Simulation summary

InGaZnO4 (amorphous, quench rate = 270 K/ps), O atom (of a hydroxyl; neighbours Zn at 2.00 Å (which has 4 O), In at 2.16 Å (5 O), In at 2.60 Å (6 O); H at 0.977 Å; 0.98 Å from the defect) at interstitial H (charge +1; as a hydroxyl; nearest metals Zn at 2.3 Å, In at 2.5 Å, Zn at 2.8 Å, In at 2.9 Å and Zn at 3.1 Å) by DFT (r2SCAN) (remark: not checked against measurements; a learned potential made the glass; without the cell's charged background, about 0.2 eV higher per unit of positive charge; with the core hole its sign may differ) -> initial-state O 1s binding-energy shift (relative to its element's mean in the defect-free film) 0.97 eV, initial-state O 1s binding-energy shift (relative to the same atom without the defect) 1.39 eV